{"formula": "tetragonal Zr3Cu2", "sg": "I4/mmm", "xc": "HSE12s+SOC", "volume per atom [Å3/atom]": 18.8}